Calculated properties

compound, space group, functional, remark, magnetic moment per atom [μB per atom]
rhombohedral Th2CN, "R-3m, no. 166", r2SCAN, -, 0.00
cubic Y2NiZn, "Fm-3m, no. 225", r2SCAN, -, 0.00
cubic Cs2TaI6, "Fm-3m, no. 225", r2SCAN+rVV10, -, 0.11
triclinic Li6MgNi7O16, "P-1, no. 2", r2SCAN, the magnetic order is undecided, 0.00
monoclinic Hf3TiN2, "Pm, no. 6", r2SCAN, -, 0.00
monoclinic Ca2P2Se6, "P21/c, no. 14", r2SCAN+rVV10, -, 0.00
monoclinic Ag2TiSe3, "C2/m, no. 12", r2SCAN, -, 0.00
tetragonal La2Pt4AlSi3, "P-4m2, no. 115", r2SCAN, -, 0.00